Computed values

HISS+SOC predicts that Ta8Ru3Zn (space group P4/mmm) (at 8 GPa) has an electronic density of states near the Fermi level (within about 0.4 eV) of 0.476 states/eV per atom.
AM05 gives InGa6Sb5As2 (space group R3m) (+3% biaxial strain in the (0001) plane) an electronic density of states near the Fermi level (within about 0.4 eV) of 0.073 states/eV per atom.
DFT (r2SCAN) gives SrLaAgZn (space group Pm) (Pm order with 50% unlike pairs) an electronic density of states near the Fermi level (within about 0.4 eV) of 0.869 states/eV per atom and a configurational energy (Amm2 ordering taken as zero) of -3.842 meV atom⁻¹.
DFT (r2SCAN) predicts that Nb3Ru6AlAg2 (space group Immm) (remark: doubtful: the average over energy may be far from the value at the Fermi level itself, and can even change the other way) has an electronic density of states near the Fermi level (within about 0.4 eV) of 0.829 states/eV per atom.
DFT-PBEsol predicts that Mn4P3 (space group C2/m) has an electronic density of states near the Fermi level (within about 0.4 eV) of 0.920 states/eV per atom, a spin polarization ratio near the Fermi energy of -4.31 % and a highest spin magnetic moment among all atomic sites of 1.970 μ_B.
DFT (r2SCAN) gives Ti8CoZn3 (space group P4/mmm) (+3% shear strain between [110] and [001]) an electronic density of states near the Fermi level (within about 0.4 eV) of 0.755 states/eV per atom, a spin polarization ratio near the Fermi energy of 1.71 %, a highest spin magnetic moment among all atomic sites of 1.213 μ_B, a strain energy of 4.986 meV atom⁻¹ and a τ of 3.357 GPa.
hybrid DFT (HSE06) predicts that NbCo2 (space group P6_3/mmc) (-1.6% biaxial strain in the (0001) plane) has an electronic density of states near the Fermi level (within about 0.4 eV) of 0.469 states/eV per atom, a spin polarization ratio near the Fermi energy of -7.81 % and a highest spin magnetic moment among all atomic sites of 2.030 μ_B.
vdW-DF3-opt1 predicts that Zr7W6O30 (space group P3) has an electronic density of states near the Fermi level (within about 0.4 eV) of 0.213 states/eV per atom.
DFT-PBEsol gives UCo3 (space group R-3m) (+4.5% biaxial strain in the (0001) plane) an electronic density of states near the Fermi level (within about 0.4 eV) of 1.855 states/eV per atom, a strain energy of 62.36 meV atom⁻¹ and a half-trace of the in-plane stress tensor (compression negative) of 15.92 GPa.
DFT (r2SCAN) predicts that PdNi5 (space group C2/m) (spins ferromagnetic) has an electronic density of states near the Fermi level (within about 0.4 eV) of 1.157 states/eV per atom, a spin polarization ratio near the Fermi energy of -75.64 % and a highest spin magnetic moment among all atomic sites of 0.790 μ_B.
DFT (r2SCAN) gives Zn3CdHfO6 (space group R3m) an electronic density of states near the Fermi level (within about 0.4 eV) of 0.262 states/eV per atom.
DFT (r2SCAN) predicts that TiAlO3 (space group Pnma) (+3% uniaxial strain along [010]) has an electronic density of states near the Fermi level (within about 0.4 eV) of 0.256 states/eV per atom, a spin polarization ratio near the Fermi energy of 99.91 %, a highest spin magnetic moment among all atomic sites of 0.926 μ_B, a strain energy of 4.747 meV atom⁻¹ and a uniaxial stress (+ tensile, − compressive) of 5.407 GPa.